{"compound": "ordered Hf0.25Zr0.25Ti0.5N", "space_group": "I-4m2", "system": "Ti-site Bi (site 2 of 2), 1 in every 8 substituted", "method": "DFT (PBE)", "N(E) within ~0.4 eV of EF [states/eV per atom]": 0.398}
{"compound": "WSiC2", "space_group": "P63mc", "system": "neutral C monovacancy (next to 3 Si and 1 W), 32-atom simulation cell", "method": "AM05", "N(E) within ~0.4 eV of EF [states/eV per atom]": 0.418}
{"compound": "Hf3Ni2Si3", "space_group": "Cmcm", "method": "DFT-LDA", "N(E) within ~0.4 eV of EF [states/eV per atom]": 0.484}
{"compound": "Hf2Zr2CN3", "space_group": "R3m", "system": "N-site O (next to 6 Zr), 1 in every 12 substituted", "method": "r2SCAN meta-GGA", "N(E) within ~0.4 eV of EF [states/eV per atom]": 0.258}
{"compound": "TiCuAl3", "space_group": "P3m1", "system": "Cu-site Zn, 1 in every 6 substituted", "method": "DFT (PBEsol)", "N(E) within ~0.4 eV of EF [states/eV per atom]": 0.561}
{"compound": "TaW2N3", "space_group": "P-6m2", "method": "DFT (PBE)", "N(E) within ~0.4 eV of EF [states/eV per atom]": 0.462}
{"compound": "Ta2NbGe6", "space_group": "C222", "method": "DFT (PBEsol)", "N(E) within ~0.4 eV of EF [states/eV per atom]": 0.337, "alloy formation enthalpy from the P6222 parent compounds TaGe2 and NbGe2 [meV atom⁻¹]": -1.191}
{"compound": "ordered Hf0.5Zr0.5Mo2", "space_group": "F-43m", "system": "Zr-site Ta, 1 in every 4 substituted", "method": "r2SCAN meta-GGA", "N(E) within ~0.4 eV of EF [states/eV per atom]": 0.519}